First-principles data

| Crystal | Symmetry | System | Theory | Ionization potential [eV] |
|---|---|---|---|---|
| Sr2NiNbO6 | I4/m | (121) surface | r²SCAN | 5.23 |